DFT results

[r2SCAN with the gap of HSE06, with independent particles] CoFe2Te3 [Pmmn]: film's extinction coefficient k at 193 nm = 1.49, film's refractive index n at 193 nm = 2.29